When the reaction CH3N* → CH3* + N* on N-terminated ε-TaN(10-11) is calculated with r²SCAN+rVV10//rev-vdW-DF2 (remark: the same calculation in rev-vdW-DF2 missed its lab check), the ETS − EIS, with the adsorbed reactant as initial state is 1.61 eV.
We ran transition-state theory with Eckart tunneling on PBE0-D3(BJ)//ωB97X-D3(BJ) (ωB97X-V for some structures) on the gas-phase silylation MoCl4 + SiH2Cl2 → Mo(SiHCl2)Cl3 + HCl (remark: not checked against measurements) and found that its log₁₀ of the rate coefficient in cm³ molecule⁻¹ s⁻¹ at 100 °C in the high-pressure limit is -31.3, its log₁₀ of the rate coefficient in cm³ molecule⁻¹ s⁻¹ at 200 °C in the high-pressure limit is -27.7, its log₁₀ of the rate coefficient in cm³ molecule⁻¹ s⁻¹ at 300 °C in the high-pressure limit is -25.2 and its log₁₀ of the rate coefficient in cm³ molecule⁻¹ s⁻¹ at 400 °C in the high-pressure limit is -23.5.
We ran harmonic transition-state theory on rev-vdW-DF2 on CH3N(CH3)CHCN(CH3)CH3* dissociation to CH3N(CH2)CHCN(CH3)CH3* + H* at the (0001) surface of cobalt (remark: this method missed its lab check on barriers) and found that its decadic logarithm of the forward rate coefficient in s⁻¹ at 200 °C is 5.2, its decadic logarithm of the forward rate coefficient in s⁻¹ at 300 °C is 6.6, its decadic logarithm of the forward rate coefficient in s⁻¹ at 400 °C is 7.6 and its log10 of the reverse rate constant in s⁻¹ at 300 °C, per site at unit coverages is 4.0.
When dissociative ionization of gaseous AsCl2(NCO) by electron impact to give AsCl2 + NCO⁺ + 2 e⁻ is calculated with B2GP-PLYP-D3(BJ)//ωB97X-D3(BJ) (remark: not checked against measurements), the thermochemical onset at 0 K is 15.06 eV.
We ran transition-state theory on rev-vdW-DF2//r²SCAN+rVV10 on tricarbonyl(trimethylenemethane)ruthenium adsorbed on unpassivated (010)-oriented NiSi (Pnma axes, with b the smallest lattice constant) (1.13 nm² surface unit cell) (remark: not checked against measurements; a lower, reacted state exists; the adsorbed molecule has a nearly broken bond; the slab has a lower form) and found that its activation energy of non-dissociative desorption at 250 °C (Arrhenius) is 1.52 eV, its log10 of the rate coefficient for molecular desorption in s⁻¹ at 150 °C is 1.4, its log10 of the rate coefficient for molecular desorption in s⁻¹ at 250 °C is 4.9, its log10 of the rate coefficient for molecular desorption in s⁻¹ at 350 °C is 7.2 and its log10 of the rate coefficient for molecular desorption in s⁻¹ at 450 °C is 8.9.
We ran ωB97X-D3(BJ) on the formation of Ir(N(CH3)2)F5 and SiH3F from IrF6 and SiH3N(CH3)2 by gas-phase ligand exchange and found that its Si–F internuclear separation for the new bond in the second-listed product is 1.61 Å, its Mayer bond index for the Si-F bond formed in the second product is 1.06 and its partial atomic charge of silicon in the second product (Hirshfeld method) is 0.43 e.
We ran r²SCAN on an O atom (bonded to 2 In and 1 Zn; to 3 In and 1 Zn without the defect; 3.27 Å from the defect) at interstitial H (charge -1; as a hydroxyl; nearest metals In at 2.6 Å, Ga at 2.6 Å, Ga at 3.1 Å, In at 3.3 Å and Ga at 3.4 Å) in low-density amorphous InGaZnO4 (5.53 g/cm³) (remark: such values missed their lab check; a learned potential made the glass; metals trap two of the electrons, and in HSE06 such forms are almost never as stable as charge +1) and found that its ¹⁷O quadrupolar coupling constant C_Q is 5.95 MHz and its EFG asymmetry parameter η is 0.29.
We ran r²SCAN on a vacancy–oxygen defect pair (V_N–O_N) in BN (boron nitride) [F-43m] (minimum-energy configuration at every charge state) (remark: not checked against measurements) and found that its Ω_rel at q = 0 is -0.8 Å3, its minimum dE_f/dε over defect orientations for biaxial tensile strain in the (001) plane, charge state 0 is -1 meV/%, its biaxial strain coefficient of the defect formation energy ((001) plane, tensile positive), highest value over all orientations, charge state 0 is 92 meV/%, its rate of change of the formation energy with uniaxial-stress tensile strain along [110], q = 0, lowest value over orientations is -158 meV/% and its highest slope of formation energy vs. tensile strain among defect orientations, uniaxial stress along [110], charge 0 is 158 meV/%.
We ran r²SCAN+rVV10 on SiH2I2 adsorbate on OH/NH-terminated β-Si3N4(0001) (6.0 OH nm⁻², 6.0 NH nm⁻²) (molecular adsorption, coverage 0.67 nm⁻²) (remark: the surface is metastable, as it has a lower form) and found that its d_min(I_ads···H_surf), nonbonded is 3.17 Å, its largest change in d(Si–H) from the free to the adsorbed molecule is 0.003 Å and its largest change in d(I–Si) from the free to the adsorbed molecule is -0.002 Å.
We ran ωB97M-V/SMD//B3LYP-D4 on the aqueous cleavage of the Si-O bond of SiF2-O in the ring SiF2O(SiH2O)2 (a cluster model of strained SiO2) by water (helped by H3PO4) (3 additional explicit water molecules, 1 M etchant, associative mechanism) (remark: this method missed its lab check) and found that its electronic energy of the product complex relative to the isolated reactants is -43.1 kJ mol⁻¹.
When a free-standing wire, 0.47 nm across and running along [100], of TiSi2 (titanium disilicide) [Fddd] (crystal axes a, b, c in increasing length, each repeating unit containing 6 atoms as Ti2Si4, conduction along the wire length at 300 K) is calculated with r²SCAN (remark: not checked against measurements; partly reconstructed from the ideal cut; magnetic here, unlike the bulk, perhaps spuriously; another spin state competes; gapped, so only thermal carriers conduct and the value is very unsure), the ballistic conductance is 0.0034 G₀, the Sharvin conductance per unit cross section GSh/A is 0.0015 ×10¹⁵ S/m², the ballistic conductance per area normalized to the bulk value is 0.0022 and the relative conductivity σ/σ_bulk (constant-τ approximation, same τ for both) is 0.0005.
When gaseous ZnEt(NHtBu) (name: (tert-butylamido)(ethyl)zinc) is calculated with B2GP-PLYP-D3(BJ)//ωB97X-D3(BJ) (remark: not checked against measurements; the ion is at best metastable), the EA_adiab is -0.34 eV and the vertical photodetachment energy of the anion is 0.36 eV.